When a C atom (bonded to H and 2 C; one of 3 alike) of intact adsorbed pyridine on Si<sub>0.5</sub>Ge<sub>0.5</sub>(100)-(2×1):Cl with one Cl per dimer atom (surface concentration Γ = 0.82 nm⁻²) is calculated with HSE06 ΔSCF on r2SCAN+rVV10 geometries (remark: not checked against measurements; one random arrangement of the alloy; a bond of the surface opens; less sure, as electrons probably drifted into a level that the hole pulls down), the C 1s XPS binding-energy shift relative to C bonded to H and 2 C in pyridine vapour, averaged over 3 such atoms is 0.58 eV.
When a C atom (bonded to 3 H and O; one of 4 alike) of intact adsorbed Ti(OMe)4 on p(2×2)-O/Ir(111) (0.25 ML, fcc hollow) (surface concentration Γ = 0.98 nm⁻²) is calculated with RPBE ΔSCF on r2SCAN+rVV10 geometries (remark: not checked against measurements; a bond of the surface opens), the core-level C 1s binding-energy shift (relative to C bonded to 3 H and O in gaseous Ti(OMe)4, after adding the adsorbate-free surface's work function) is -1.06 eV.
When a C atom (in C12H33N4Zr; bonded to 3 H and C; C-C 1.51 Å) of reacted Zr(NEtMe)4 (turned into C12H33N4Zr (with H from the slab, on O)) on non-crystalline Al<sub>2</sub>O<sub>3</sub> carrying 7.2 OH per nm² of surface (surface concentration Γ = 0.45 nm⁻²) is calculated with PBEsol ΔSCF on r2SCAN+rVV10 geometries (remark: not checked against measurements; one small patch, and a learned potential made the glass; the surface is metastable, as it has a lower form; other products may be lower), the ΔE<sub>B</sub>(C 1s) versus C bonded to 3 H and C in Zr(NMeEt)4 vapour is 0.35 eV.
We ran r2SCAN ΔSCF on r2SCAN+rVV10 geometries on a C atom (bonded to O and 2 C, and to O of the surface) of intact adsorbed acetone on bare (-111) surface of monoclinic HfO<sub>2</sub> (surface concentration Γ = 0.76 nm⁻²) (remark: not checked against measurements; a bond of the surface opens) and found that its core-level C 1s binding-energy shift (relative to C bonded to O and 2 C in gaseous acetone) is -0.99 eV, its initial-state part of the C 1s shift (relative to C bonded to O and 2 C in gaseous acetone) is 0.92 eV and its final-state (screening) part of the C 1s shift (relative to C bonded to O and 2 C in gaseous acetone) is -1.91 eV.
When a C atom (bonded to 2 H, C and Ga, and to W of the surface; one of 3 alike) of intact adsorbed GaEt3 on bare W(110) (coverage 0.88 per nm²) is calculated with PBEsol ΔSCF on r2SCAN+rVV10 geometries (remark: not checked against measurements; at best metastable, as a reacted form is lower), the core-level C 1s binding-energy shift (relative to C bonded to 2 H, C and Ga in gaseous GaEt3, after adding the adsorbate-free surface's work function) is -0.90 eV.
We ran HSE06 ΔSCF on r2SCAN+rVV10 geometries on a C atom (in C6H16HfN2; bonded to 2 H, N and C; one of 2 alike) of the adsorbed product of the step O-H* + O-Hf(NEtMe)3* → (O)2Hf(NEtMe)2* + HNEtMe (earlier: Hf(NEtMe)4 binds at O-H and loses NEtMe as HNEtMe) on amorphous InGaZnO4 with 6.9 OH per nm² (coverage 0.86 per nm²) (remark: not checked against measurements; one small patch, and a learned potential made the glass; the surface is metastable, as it has a lower form; the product may have lower forms) and found that its C 1s binding energy shift relative to C bonded to 2 H, N and C in gas-phase Hf(NEtMe)4 is -0.16 eV.
We ran RPBE ΔSCF on r2SCAN+rVV10 geometries on a C atom (in C3H9Pt; bonded to 3 H and Pt; C-Pt 2.20 Å) of reacted Pt(MeCp)Me3 (split into C3H9Pt (on Al) and C6H7 (on Al)) on bare Al(111) (coverage 0.91 per nm²) (remark: not checked against measurements; other products may be lower) and found that its C 1s binding energy plus the adsorbate-free surface's work function, minus the 1s binding energy of C bonded to 3 H and Pt in gas-phase Pt(MeCp)Me3 is -1.42 eV.
We ran PBEsol ΔSCF on HSE06 geometries on a C atom (bonded to 4 Si at 1.86 to 2.03 Å; 2.9 Å from the defect's centre; 1.0 Å into the 4H-SiC from the interface) at interstitial H (charge -1; 1.2 Å into the amorphous SiO2 from the interface) in a stack of SiO2 on 4H-SiC(1-100) (remark: atoms' shifts narrowly missed their lab check; one small model of the interface; its carriers may lie in a trap of the stack's own; atoms move off their sites; the H stays a proton, with its electrons on the stack's own atoms) and found that its C 1s core-level shift (CLS) referenced to the same atom in the defect-free cell is -0.81 eV, its initial-state C 1s binding energy shift relative to the same atom in the defect-free structure is -0.73 eV and its final-state contribution to the C 1s core-level shift relative to the same atom without the defect is -0.08 eV.
When a C atom (bonded to 3 H and C; one of 3 alike) of intact adsorbed (3-aminopropyl)triethoxysilane on pristine Cu(111) (surface concentration Γ = 0.67 nm⁻²) is calculated with r2SCAN ΔSCF on r2SCAN+rVV10 geometries (remark: not checked against measurements), the core-level C 1s binding-energy shift (relative to C bonded to 3 H and C in gaseous APTES, after adding the adsorbate-free surface's work function) is -0.78 eV, the initial-state part of the C 1s shift (relative to C bonded to 3 H and C in gaseous APTES, after adding the adsorbate-free surface's work function) is 1.03 eV and the final-state (screening) part of the C 1s shift (relative to C bonded to 3 H and C in gaseous APTES, after adding the adsorbate-free surface's work function) is -1.81 eV.
We ran PBEsol ΔSCF on r2SCAN+rVV10 geometries on a C atom (in CO; bonded to O, and to 2 Si of the surface) of reacted CO (inserted into a surface Si-Si bond) on (2×2) adatom and rest-atom reconstruction of bare Si(111) (surface concentration Γ = 0.65 nm⁻²) (remark: not checked against measurements; the real surface's full reconstruction is left out; other products may be lower; less sure, as electrons probably drifted into a level that the hole pulls down) and found that its E<sub>B</sub>(C 1s) − E<sub>B</sub>(C 1s, C bonded to O in CO gas) is -5.93 eV.
When a C atom (bonded to 2 H, N and C; C-N 1.50 Å, C-C 1.52 Å) of intact adsorbed Hf(NEtMe)4 on bare (0001)-oriented β-Si<sub>3</sub>N<sub>4</sub> surface (surface concentration Γ = 0.67 nm⁻²) is calculated with PBEsol ΔSCF on r2SCAN+rVV10 geometries (remark: not checked against measurements; the surface is metastable, as it has a lower form; partly dissociated, with a bond stretched by over 18%), the C 1s binding energy shift relative to C bonded to 2 H, N and C in gas-phase Hf(NEtMe)4 is -0.20 eV.
We ran r2SCAN ΔSCF on r2SCAN+rVV10 geometries on a C atom (in C2H5; bonded to 3 H and C, and to Co of the surface) of the adsorbed product of the step ZnEt2 → ZnEt* + Et* on pristine Co(0001) (surface concentration Γ = 1.19 nm⁻²) (remark: not checked against measurements; the product may have lower forms) and found that its C 1s core-level shift vs. C bonded to 3 H and C in gaseous DEZ (adsorbate-free surface work function added) is -0.74 eV, its initial-state part of the C 1s shift (relative to C bonded to 3 H and C in gaseous ZnEt2, after adding the adsorbate-free surface's work function) is 2.03 eV and its final-state (screening) part of the C 1s shift (relative to C bonded to 3 H and C in gaseous ZnEt2, after adding the adsorbate-free surface's work function) is -2.77 eV.
When a C atom (in a molecule with no bond to the surface; bonded to 3 H and N; one of 3 alike) of intact adsorbed AlH3(NMe3) on α-cristobalite SiO<sub>2</sub>(101) surface with 4.9 single silanol groups per nm² (surface concentration Γ = 0.61 nm⁻²) is calculated with HSE06 ΔSCF on r2SCAN+rVV10 geometries (remark: not checked against measurements), the core-level C 1s binding-energy shift (relative to C bonded to 3 H and N in gaseous AlH3(NMe3)) is -0.02 eV.
We ran HSE06 ΔSCF on r2SCAN geometries on a magnesium–vacancy defect pair (MgSi–VC) in 4H-silicon carbide (4H polytype, charge -2, on the C site with 4 Si at 1.88 to 1.90 Å and the Si site with 4 C at 1.88 to 1.89 Å, atom: C with 3 Si at 1.81 to 1.82 Å and 1 Mg at 2.10 Å, 2.1 Å from the defect) (remark: such values missed their lab check) and found that its C 1s core-level shift relative to the same site in the perfect crystal is -1.97 eV and its C 1s core-level binding energy shift relative to the average over C sites in the perfect crystal is -2.00 eV.
We ran PBEsol ΔSCF on r2SCAN+rVV10 geometries on a C atom (in C4H10Ga; bonded to 2 H, C and Ga; C-C 1.53 Å, C-Ga 1.96 Å) of reacted GaEt3 (split into C4H10Ga (on O) and C2H5 (on Ga)) on bare (010)-oriented β-Ga<sub>2</sub>O<sub>3</sub> surface (surface concentration Γ = 0.73 nm⁻²) (remark: not checked against measurements; the surface is metastable, as it has a lower form; other products may be lower) and found that its ΔE<sub>B</sub>(C 1s) vs. C bonded to 2 H, C and Ga in the free GaEt3 molecule is 0.09 eV.
When a C atom (in C2H6N; bonded to 3 H and N; one of 2 alike) of the adsorbed product of the step Ti(NMe2)4 → Ti(NMe2)3* + NMe2* on clean InP(110) surface (surface concentration Γ = 0.68 nm⁻²) is calculated with HSE06 ΔSCF on r2SCAN+rVV10 geometries (remark: not checked against measurements; the product may have lower forms), the carbon 1s core-level binding-energy shift relative to C bonded to 3 H and N in gaseous Ti[N(CH3)2]4, mean of 8 atoms of this kind is -1.19 eV.
When a C atom (bonded to 3 H and N; one of 6 alike) of intact adsorbed ZrCp(NMe2)3 on bare (010) surface of NiSi (space group Pnma, b < a and b < c) (surface concentration Γ = 0.44 nm⁻²) is calculated with RPBE ΔSCF on r2SCAN+rVV10 geometries (remark: not checked against measurements; the thin slab distorts; the surface is metastable, as it has a lower form; partly dissociated, with a bond stretched by over 18%; a charge-transfer final state, so the main line may lie higher), the C 1s binding energy plus the adsorbate-free surface's work function, minus the 1s binding energy of C bonded to 3 H and N in gas-phase ZrCp(NMe2)3 is -0.11 eV.
We ran HSE06 ΔSCF on r2SCAN+rVV10 geometries on a C atom (bonded to H, O and 2 C) of intact adsorbed AlMe2(OiPr) on bare anatase TiO2(101) (coverage 0.86 per nm²) (remark: not checked against measurements) and found that its ΔBE(C 1s) vs. C bonded to H, O and 2 C in AlMe2(OiPr)(g) is -0.31 eV.
We ran PBEsol ΔSCF on r2SCAN+rVV10 geometries on a C atom (bonded to 3 H and C; one of 2 alike) of intact adsorbed iPrOH on wurtzite ZnO(10-10) face after fluorination to 11.9 F atoms per nm² (surface concentration Γ = 0.75 nm⁻²) (remark: not checked against measurements; the surface is metastable, as it has a lower form; a bond of the surface opens) and found that its C 1s core-level shift (CLS) relative to C bonded to 3 H and C in gas-phase iPrOH, averaged over 2 such atoms is 0.27 eV.
We ran RPBE ΔSCF on r2SCAN+rVV10 geometries on a C atom (bonded to O and 3 C; one of 4 alike) of intact adsorbed Hf(OtBu)4 on Ru(0001)-(2×2) with 0.25 ML of O in hcp sites (surface concentration Γ = 0.57 nm⁻²) (remark: not checked against measurements; a bond of the surface opens) and found that its core-level C 1s binding-energy shift (relative to C bonded to O and 3 C in gaseous Hf(OtBu)4, after adding the adsorbate-free surface's work function) is -0.43 eV.
We ran r2SCAN ΔSCF on r2SCAN+rVV10 geometries on a C atom (in C4H12NSi; bonded to 3 H and Si, and to Ta of the surface) of reacted SiMe2(NMe2)2 (split into C4H12NSi (on Ta) and C2H6N (on Ta)) on bare θ-TaN(0001), ending in Ta (surface concentration Γ = 1.12 nm⁻²) (remark: not checked against measurements; the surface is metastable, as it has a lower form; other products may be lower) and found that its E<sub>B</sub>(C 1s) + Φ(adsorbate-free surface) − E<sub>B</sub>(C 1s, C bonded to 3 H and Si in SiMe2(NMe2)2 gas) is -0.67 eV, its initial-state part of the C 1s shift (relative to C bonded to 3 H and Si in gaseous SiMe2(NMe2)2, after adding the adsorbate-free surface's work function) is 2.23 eV and its final-state (screening) part of the C 1s shift (relative to C bonded to 3 H and Si in gaseous SiMe2(NMe2)2, after adding the adsorbate-free surface's work function) is -2.90 eV.
We ran PBEsol ΔSCF on r2SCAN+rVV10 geometries on a C atom (in C4H9S; bonded to 3 H and C) of reacted BuSH (split into C4H9S (on Zr) and H (on O)) on bare (-111) surface of monoclinic ZrO<sub>2</sub> (surface concentration Γ = 0.75 nm⁻²) (remark: not checked against measurements; other products may be lower) and found that its core-level C 1s binding-energy shift (relative to C bonded to 3 H and C in gaseous BuSH) is -0.81 eV.